DFT results

We ran hybrid DFT (HSE06) on ClCsGeO6 (P312, #149) (+1.6% axial strain in the [11-20] direction) and found that its volume is 14.7 Å³ per atom. We ran r2SCAN+D4 on Al3B5N5P3 (P3m1) and found that its density of states within about 0.4 eV of the Fermi level is 0.280 states/eV per atom. When ordered In0.625Ga0.375P0.5As0.5 (Cm, #8) (+1% equibiaxial strain in (010)) is calculated with hybrid DFT (HSE06), the calculated smallest direct gap is 0.888 eV, the energy relative to the unstrained cell is 2.902 meV/atom and the mean in-plane stress, positive in tension is 1.661 GPa. When Al5Co4Pt (P4/mmm, #123) (-0.8% equibiaxial strain in (001)) is calculated with DFT-PBEsol, the volume is 11.8 Å³ per atom. When CH4 (I-43m, #217) is calculated with HSE06+BSE, the binding energy of the lowest direct exciton is 1.990 eV, the energy of the lowest bright exciton is 7.462 eV, the onset of strong absorption (10 per μm) is 7.213 eV, the reflectance at 589 nm is 4.190 %, the refractive index at 589 nm is 1.515 and the refractive index at 193 nm is 1.942. We ran MVS on Cu3V (Pm-3m, #221) (fixed VIr3 cell) and found that its density of states within about 0.2 eV of the Fermi level is 0.546 states/eV per atom, its mean Fermi velocity is 4.182 10⁵ m/s, its spin polarisation near the Fermi level is -3.00 % and its largest spin moment on one atom is 2.329 μB. When LaSSe2Yb (Cmc21, #36) (+1.5% axial strain in the [010] direction) is calculated with hybrid DFT (HSE06), the lattice constant a is 3.971 Å, the lattice constant b is 13.08 Å, the lattice constant c is 9.953 Å, the density is 6.448 g/cm³, the mean distance to the nearest neighbour is 2.785 Å and the shortest distance from Se to its first shell of neighbours is 2.728 Å. We ran DFT-PBEsol on CY (Cmcm, #63) and found that its volume is 15.6 Å³ per atom. When GeHfO4 (C2/m, #12) (fixed TiGeO4 cell) is calculated with hybrid DFT (HSE06), the calculated smallest direct gap is 5.973 eV and the median energy of the optical transitions is 12.37 eV. When F6K2Sn (P-3m1, #164) is calculated with DFT-PBEsol, the calculated smallest direct gap is 5.260 eV. We ran DFT (LDA) on AsMnNi2 (P4/mmm, #123) and found that its calculated band gap is 0.00 eV. We ran LAK on BrCl5CrCs2K (I4mm, #107) and found that its largest spin moment on one atom is 2.939 μB. We ran r2SCAN+D3(BJ) on CHN5O3 (Cc) and found that its energy of formation is 0.08 eV per atom. When HfZrTi2Nb4Ge4 (Amm2) (at 16 GPa) is calculated with SCAN, the density of states within about 0.4 eV of the Fermi level is 0.458 states/eV per atom. We ran AM05 on Co2FeNi (P2/m, #10) and found that its net moment is 1.62 μB per atom. When ordered In0.8Ga0.2Sb (I-4, #82) is calculated with PET-OMat-S (machine-learned potential), the lowest optical phonon at the zone centre (negative if imaginary) is 45.19 cm⁻¹.